Calculated properties

HSE06 predicts that a gallium–hydrogen defect pair (Ga_Si–H_i) in α-quartz SiO2 in #154 (most stable geometry for each charge state) (remark: the supercell may bias an open shell's anisotropy; not checked against measurements) has a hydrostatic strain-induced shift in formation energy for charge state q = +1 at ΔV/V = -1.5%, with E_F at the valence band maximum of 27 meV, a hydrostatic strain-induced shift in formation energy for charge state q = +1 at ΔV/V = +1.5%, with E_F at the valence band maximum of -23 meV, a strain-induced shift in formation energy under -2% in-plane biaxial strain on (001), q = +1, E_F = E_VBM of 65 meV, a strain-induced shift in formation energy under +2% in-plane biaxial strain on (001), q = +1, E_F = E_VBM of -81 meV, a formation energy at -1% strain under [100] uniaxial stress relative to the unstrained crystal, charge state +1, energetically most favourable orientation, Fermi level at the valence band maximum of -2 meV and a formation energy at +1% strain under [100] uniaxial stress relative to the unstrained crystal, charge state +1, energetically most favourable orientation, Fermi level at the valence band maximum of -23 meV.

r²SCAN predicts that N on O's site with added H near the interface of amorphous Al2O3 on β-Ga2O3(-201) (site 3.3 Å deep in the β-Ga2O3 layer from interface 1) (remark: one site in one model; this method missed its lab check) has a N–H interatomic distance, q = 0 of 1.012 Å, a harmonic wavenumber of the N-H stretching vibration for charge state 0 of 3542 1/cm, an anharmonically corrected N-H stretching frequency, q = 0 of 3396 1/cm, a harmonic N-D bond-stretching wavenumber, charge state q = 0 of 2588 1/cm and an anharmonic N-D stretch wavenumber at charge state 0 of 2510 1/cm.

r²SCAN on HSE06 geometries predicts that a sulfur–vacancy defect pair (S_C–V_Si) in 4H-SiC (4H polytype, charge +1, spin 3/2, on the hexagonal site of Si and the quasi-cubic site of C, about Cs symmetry, nucleus: Si with 4 C at 1.85 to 1.90 Å, 1.85 Å from the atom with the most spin, mean of 2 alike) (remark: a state with opposed spins is lower; the ground state is unsure) has a site spin magnetisation (Voronoi-cell integration) of 0.008 electrons.

harmonic transition-state theory on optB88-vdW//rev-vdW-DF2 predicts that the reaction CHCHCHCCH* → CHCCH* + C2H2* on Co/Si-terminated CoSi2(110) (remark: the same calculation in rev-vdW-DF2 missed its lab check on barriers) has a log10 of the forward rate constant in s⁻¹ at 200 °C of -4.9, a log10 of the forward rate constant in s⁻¹ at 300 °C of -1.8, a log10 of the forward rate constant in s⁻¹ at 400 °C of 0.4 and a log10 of the reverse rate constant in s⁻¹ at 300 °C, per site at unit coverages of 4.1.

r²SCAN predicts that cadmium diffusion via vacancies in TiB2 in #191 (Ti-site substitutional–vacancy pair, vacancy also on the Ti site) has a net Bader charge of the Cd atom in the transition state of 0.59 e, a μ(Cd) at the transition state of 0 μ_B, a V_rel (saddle point) of 10.6 Å³, a minimum Cd-B distance at the transition state of 2.35 Å and a minimum Cd-Ti distance at the transition state of 2.62 Å.

harmonic transition-state theory on RPBE//rev-vdW-DF2 predicts that Cl loss from SiCl2F* to give SiClF* and Cl* on the Si-terminated (210) facet of HfSi (axis convention b < c < a) has a log10 of the forward rate constant in s⁻¹ at 200 °C of 12.1, a log10 of the forward rate constant in s⁻¹ at 300 °C of 12.2, a log10 of the forward rate constant in s⁻¹ at 400 °C of 12.3 and a log10 of the reverse rate constant in s⁻¹ at 300 °C, per site at unit coverages of 10.0.

LDA + Kubo-Greenwood on PBEsol geometries predicts that boron atoms randomly occupying aluminum lattice sites in NiAl in #221 (6.1 defects per 100 lattice sites, i.e. 12% of the Al sublattice, static lattice, directionally averaged) (remark: many defects may have changed form on relaxing) has a residual electrical resistivity of 34.8 μΩ-cm and a residual resistivity per unit defect concentration of 5.7 μΩ cm per % of sites.

r²SCAN gives a free-standing 1.3 nm diameter [111] nanowire of RhSi in P213 (84 atoms per repeat, as Rh42Si42) (remark: partly reconstructed from the ideal cut) a mean change in bond length after relaxation, relative to the as-cut structure of -0.7 % and a largest center-to-center distance between atoms across the nanowire of 12.5 Å.

RPBE predicts that HfB2 in #191 (AlB2-type phase, under pure shear stress on (10-10) along [-12-10]) (remark: not checked against measurements) has an engineering shear strain γ at the ideal shear strength of 19.9 %.

r²SCAN gives polar o-Hf0.75Zr0.25O2 with 6.25% of the cations replaced by Al and 1.56% of the O sites left vacant as compensation (zero stress, single Hf23Zr7Al2O63 SQS, lowest-energy unconstrained switching path found, 32 f.u. reversed) (remark: not checked against measurements) a ferroelectric switching barrier of 29.6 meV per formula unit.

harmonic transition-state theory on rev-vdW-DF2 predicts that the reaction SiH3CH3* → SiH2CH3* + H* on Ni-terminated δ-Ni2Si(100) (axes b < a < c) precovered with 2.9 PF3 per nm² (surface cell area 1.05 nm²) (remark: this method missed its lab check on clean surfaces' barriers; it may split as it lands; the layer rearranges into a higher form than its reference, and a lower one may exist) has a log10 of the forward rate constant in s⁻¹ at 200 °C of 10.8, a log10 of the forward rate constant in s⁻¹ at 300 °C of 11.2 and a log10 of the forward rate constant in s⁻¹ at 400 °C of 11.6.

HSE06 gives a scandium–zirconium defect pair (Sc_Hf–Zr_Hf) in monoclinic HfO2 (charge +1, spin 1, about C1 symmetry, nucleus: O with 1 Sc at 2.16 Å and 2 Hf at 2.16 to 2.23 Å, with the most spin) a ¹⁷O isotropic hyperfine coupling constant of -22.4 MHz, an A_dip(¹⁷O) (A∥ = A_iso + 2A_dip) of -60.9 MHz, a C_Q(¹⁷O) of -14.5 MHz, an EFG asymmetry parameter η of 0.10, a site spin magnetisation (Voronoi-cell integration) of 0.821 electrons and a PAW-sphere s spin population of the atom of 0.012 electrons.

HISS gives a bismuth atom occupying a gallium lattice site (Bi_Ga) in β-Ga2O3 (at the Ga site with 6 O neighbors (average distance 2.00 Å), spin moment 0 μB in the +2 charge state and 1 μB in the +1 charge state) (remark: such values missed their lab check) a relaxation energy in charge state +2, from the equilibrium geometry of charge state +1 of 1.36 eV, a Huang–Rhys factor S for relaxation in charge state +2 from the geometry of charge state +1 of 26, a ħω_eff, charge state q = +2, along the +2/+1 configuration coordinate of 47 meV, a relaxation energy in charge state +1, from the equilibrium geometry of charge state +2 of 1.42 eV, a Huang–Rhys factor S for relaxation in charge state +1 from the geometry of charge state +2 of 29 and a ħω_eff, charge state q = +1, along the +2/+1 configuration coordinate of 44 meV.

PBEsol ΔSCF on r²SCAN+rVV10 geometries gives a Cl atom (bonded to W, and to 2 Mo of the surface) of intact adsorbed WOCl4 on clean Mo(110) (θ = 0.89 nm⁻²) (remark: its lab check passed, but had no case like this; partly dissociated, with a bond stretched by over 18%; at best metastable, as a reacted form is lower) a Cl 2p3/2 core-level binding energy relative to E_F (calibrated against one experimental peak) of 199.18 eV.

PBEsol ΔSCF on r²SCAN+rVV10 geometries predicts that a Cl atom (bonded to 3 W of the surface; one of 2 alike) of reacted WCl6 (split into Cl4W (on W) and 2 × Cl (on W)) on clean W(110) (θ = 0.88 nm⁻²) (remark: not checked against measurements; other products may be lower) has a ΔBE(Cl 2p3/2) vs. Cl bonded to W in WCl6(g) (adsorbate-free surface work function Φ added) of -1.15 eV.

r²SCAN+rVV10 gives a single Na_ad on bare, dimerized Ge(100) (buckled, p(2×2)) (remark: may depend on the cell and k-mesh) an adatom–Ge bond length (shortest) at the lowest-barrier diffusion transition state of 3.04 Å, a height above the topmost atom of the clean surface at the saddle point of the lowest-barrier hop of 0.48 Å, a net atomic charge from Bader analysis at the saddle of the easiest hop of 0.88 e and an absolute Hirshfeld spin moment of the adatom at the saddle point of the easiest hop of 0.00 μ_B.

PBEsol (partly with r²SCAN force constants) + T-matrix and Boltzmann transport gives a titanium interstitial (Ti_i) in zincblende GaAs (q = +1, S = 3/2, without phonon–carrier scattering, n_def = 1×10²⁰ cm⁻³) (remark: the same calculation in r2SCAN missed its lab check on dopants that give free carriers; the defect's scattering is probably a little low; leaves out scattering by the defect's spin or reorientation) a lattice thermal conductivity at 300 K with a boundary scattering length of 20 nm of 4.61 W/(m K), a lattice thermal conductivity at 300 K with a boundary scattering length of 100 nm of 8.92 W/(m K) and a lattice thermal conductivity at 300 K with a boundary scattering length of 1000 nm of 16.4 W/(m K).

ωB97M-V//ωB97X-D3(BJ) gives the reactant complex of the gas-phase silylation Mo(N(CH3)2)4 + SiH2Cl2 → Mo(N(CH3)2)3(SiHCl2) + HN(CH3)2 (2S+1 = 1) (remark: not checked against measurements) an enthalpy relative to the separated reactants at 298 K of -24.2 kJ/mol.

r²SCAN+rVV10 gives Al at the coincidence interface of Cu(111) with two sheets of 2H-MoS2 (substituting on the most open Cu site, one solute atom per 1.04 nm², matched at 19:12 surface cells, rotated by 6.6°, MoS2 strained by -0.2% and -0.2%) (remark: not checked against measurements; an idealized interface, with no sites tried inside the MoS2) a solute binding energy relative to a substitutional site in bulk Cu, negative if bound of 0.45 eV.

r²SCAN+rVV10 gives polar o-HfO2 with 6.25% of the cations replaced by Sc and 1.56% of the O sites left vacant as compensation (0% biaxially strained (111) film, disorder represented by a single Hf30Sc2O63 SQS, concerted polarization flip along the tetragonal pathway) a mean distance moved by the anions relative to the cations of 0.543 Å and an average dynamical charge per anion along the switching path of -1.95 e.

LDA gives layered hexagonal phase of BeO with a magnesium cation fraction of 41.7%, constrained to stay flat (zero external stress, random alloy modelled by one Be28Mg20O48 SQS) (remark: not checked against measurements) a unit-cell dimension a of 3.043 Å and a c-axis lattice parameter of 4.289 Å.

r²SCAN with HSE06 band edges + a polaron self-interaction correction predicts that Na on Si's site in ZrSiO4 in I41/amd (remark: an unsure finite-size correction; the host's gap may be too narrow; the carriers probably lie mostly on the host's atoms) has a (3-/2-) charge transition level above the VBM of 2.70 eV and a (3-/2-) charge transition level below the CBM of 3.75 eV.

HSE06 predicts that N-decorated O vacancy near the interface of amorphous HfO2 on amorphous SiO2 (at a depth of 1.2 Å in amorphous HfO2 from interface 1) (remark: one site in one model; this method missed its lab check) has a 14N isotropic hyperfine interaction at the main spin-bearing atom, charge state +3 of 17.2 MHz.

binary-encounter-Bethe (BEB) theory on Hartree-Fock orbitals with an ωB97M-V threshold predicts that gaseous InH(OMe)2 (name: hydridodimethoxoindium) (remark: this method missed its lab check) has a peak electron-impact TICS of 13.3 Å².

HSE06 on r²SCAN geometries predicts that an O atom (bonded to 2 Ga and 1 Zn; 2.97 Å from the defect) at an O vacancy holding one H (charge -1; as H on metal; the missing O was bonded to 2 In and 1 Zn; nearest metals In at 1.5 Å, In at 1.8 Å, Zn at 2.1 Å, Ga at 3.3 Å and Zn at 3.5 Å) in amorphous InGaZnO4 of low density (5.24 g/cm³) (remark: such values missed their lab check; a learned potential made the glass; it may ionize in a larger cell; metals trap two of the electrons, and in HSE06 such forms are almost never as stable as charge +1; the sign means little, as η is near 1) has a ¹⁷O quadrupolar coupling constant C_Q of -3.55 MHz.

r²SCAN+rVV10 gives the reaction Ca-O + NH3 → Ca-NH2 + H-O of one molecule with one Ca-O bond in amorphous CaMgSi2O6 (at one 2.38 Å bond picked for a low transition state, with the attacked Ca bonded to 5 O, and the leaving O to 1 Si and 3 Ca at angles of 112°, 118° and 136° to the bond, at the transition state) (remark: a learned potential made the glass; other bonds change too) a wavenumber of the imaginary mode with the remaining glass immobilised of 393 1/cm, a leaving-group distance d(Ca–O_lg) at the attacked Ca of 3.54 Å, a r(Ca_attacked–N_molecule) of 2.30 Å, a d(N_molecule–H_transferred) of 2.18 Å and a distance d(O–H) between the leaving and transferred atoms of 0.97 Å.

rev-vdW-DF2 predicts that the Al adatom on single-layer 1T-SnS2 (without surface reaction) (remark: the same calculation in r2SCAN+rVV10 missed its lab check; the intact adatom is only metastable) has a −E_ads, relative to the free atom (positive for stable adsorption) of 2.72 eV.

PBE0-D3(BJ)/SMD//B3LYP-D4 gives aqueous-phase scission of the aluminum–oxygen bond in AlCl2(H2O)-OAl(OH)2(H2O) (a molecular model for Al2O3) by H2O2 (whose oxygen–oxygen bond stays intact) (pathway other than the lowest located, new ligand first coordinates at the metal center, 3 additional waters treated explicitly, 1 molar etchant) (remark: this method missed its lab check; the metal has fewer neighbors than in many solids, so may react far more easily than its film; the metal may hold too few waters; ωB97M-V's barriers on metals are below measured ones; forms with a further bridge, which can be much lower, were left out) a Δ‡G at 25 °C (greatest increase from the reactants or any preceding local minimum) of 53.1 kJ/mol.

HSE06 predicts that a mercury atom occupying a titanium lattice site (Hg_Ti) in rutile TiO2 (total magnetic moment 0 μB for q = 0 and 1 μB for q = -1, metastable configuration at q = 0) (remark: one charge is never the lowest (negative U); depends on the cell's size) has a (1-/0) charge transition level above the VBM of 0.79 eV and a (1-/0) charge transition level below the CBM of 2.63 eV.

PBEsol predicts that HfO2:Ca,W (6.25 and 6.25 cat%, respectively) in the monoclinic P21/c phase (zero external stress, random alloy modelled by one Hf28Ca2W2O64 SQS) (remark: not checked against measurements) has a mean optical dielectric constant of 5.08.

r²SCAN predicts that Be in #194 ([10-10] tensile deformation with full transverse and shear relaxation) (remark: this method missed its lab check) has an ideal tensile strength σ_ideal at the first Cauchy stress maximum of 32.7 GPa and a σ_ideal/E of 0.101.

PBEsol on r²SCAN geometries predicts that osmium diffusion via vacancies in ZrN in #225 (Zr-site substitutional–vacancy pair, vacancy also on the Zr site) (remark: not checked against measurements; a structure wasn't relaxed in its final electronic state; activation energies built on it missed their lab check) has a migration barrier in all three dimensions of 3.26 eV and an energy of the highest solute–vacancy exchange transition state above the lowest-energy solute–vacancy pair of 3.29 eV.